{"formula": "CoCp2 adsorbed on bare W(110)", "case": "coverage 0.88 per nm², intact", "xc": "rev-vdW-DF2", "remark": "partly dissociated, with a bond stretched by over 18%", "minimum Co-W distance between adsorbate Co and surface W [Å]": 2.56}
{"formula": "amorphous In-Ga-Zn oxide (In:Ga:Zn = 5:1:3)", "case": "96 O atoms, defect-free, quenched sample 1", "xc": "r²SCAN", "remark": "not checked against measurements; a learned potential made the glass", "initial-state O 1s BE shift vs. the overall O mean, averaged over the 4 atoms with 2 In and 1 Ga nearest neighbors [eV]": 0.15, "mean deviation of the initial-state 1s binding energy from the all-oxygen average for the 9 oxygen atoms bonded to 2 In, 1 Ga and 1 Zn [eV]": 0.40, "initial-state O 1s BE shift vs. the overall O mean, averaged over the 4 atoms with 2 In and 1 Zn nearest neighbors [eV]": -0.62, "initial-state O 1s BE shift vs. the overall O mean, averaged over the 17 atoms with 2 In and 2 Zn nearest neighbors [eV]": -0.07, "mean initial-state O 1s BE shift of the 7 atoms with 3 In nearest neighbors (vs. the overall O mean) [eV]": -0.49, "initial-state O 1s BE shift vs. the overall O mean, averaged over the 3 atoms with 3 In and 1 Ga nearest neighbors [eV]": 0.40}
{"formula": "a-InGaZnO (In:Ga:Zn = 4:2:3)", "case": "O atom (bonded to 1 In and 2 Ga; 2.58 Å from the defect) at interstitial H (charge -1; as H on metal; nearest metals In at 1.9 Å, Ga at 2.0 Å, Ga at 2.1 Å, Ga at 2.8 Å and Zn at 3.4 Å)", "xc": "HSE06 on r2SCAN geometries", "remark": "such values missed their lab check; a learned potential made the glass; usually not the lowest form at this charge", "C_Q(¹⁷O) [MHz]": 5.05}
{"formula": "Si(111), with one H on each top Si atom", "case": "ordered monolayer of the alkene C20H40 (Si-H* + R-CH=CH2 → Si-CH2CH2R*, R = octadecyl), 3.91 molecules per nm², 2 per cell", "xc": "optB88-vdW on rev-vdW-DF2 geometries", "remark": "not checked against measurements", "monolayer formation energy per molecule from the uncoated substrate and the vapor (negative values favorable) [eV]": -3.51}
{"formula": "clean (110)-oriented RuAl surface", "case": "O atom (in Cl3OW; bonded to W, and to Al of the surface) of reacted WOCl4 (split into Cl3OW (on Al and Ru) and Cl (on Al and Ru)), coverage 1.00 per nm²", "xc": "RPBE ΔSCF on r2SCAN+rVV10 geometries", "remark": "not checked against measurements; other products may be lower", "O 1s core-electron binding energy shift (ΔCEBE) relative to O bound to W in an isolated WOCl4 molecule once the adsorbate-free substrate's work function is added [eV]": -3.79}
{"formula": "Si–N bond-breaking reaction between HF2⁻ and a cluster mimicking silicon nitride (Si(NH2)2F-NHSiH3) under aqueous conditions", "case": "no further explicit waters, etchant at 1 mol/L, associative path", "xc": "PBE0-D3(BJ)/SMD//B3LYP-D4", "remark": "this method missed its lab check; with so few waters the separated reactants lie too high, so the etchant seems too reactive", "relative Gibbs energy of the pre-reactive complex (25 °C, separated reactants as zero) [kJ mol⁻¹]": 12.4, "Gibbs free energy change at 25 °C from the separated reactants to transition state 1 (Si-F bond-forming step) [kJ mol⁻¹]": 38.8, "Gibbs energy change from the separated reactants to the first intermediate (adduct) at 25 °C [kJ mol⁻¹]": 12.6, "ΔG of TS2 vs. separated reactants (H transfer, 25 °C) [kJ mol⁻¹]": 47.0, "Gibbs free energy of the second intermediate (adduct) relative to the separated reactants at 25 °C [kJ mol⁻¹]": 21.4, "free energy of the third transition state (Si-N bond breaking) with respect to the isolated reactants at 25 °C [kJ mol⁻¹]": 37.7}
{"formula": "e + FeCl(CO) → CO + FeCl+ + 2e (dissociative ionization, gas phase)", "xc": "r2SCAN-D4//ωB97X-D3(BJ)", "remark": "not checked against measurements", "thermochemical threshold at 0 K [eV]": 10.10}
{"formula": "Mo at an W site in a-W4N", "case": "mean over sites", "xc": "PBEsol on r2SCAN geometries", "remark": "not checked against measurements; a learned potential made the glass; sites were chosen for an easy hop of the host's atom", "E_m (hop into adjacent W vacancy) [eV]": 0.56}